W3FeB4 [No. 7]; r²SCAN; mean distance from W to its 7 nearest neighbours 2.329 Å; mean distance from Fe to its 7 nearest neighbours 2.310 Å
Pd2WHfZr4Si8 [No. 8]; r²SCAN; mean distance from W to its 7 nearest neighbours 2.654 Å
W7TiO16 [No. 1]; r²SCAN; mean distance from W to its 7 nearest neighbours 2.072 Å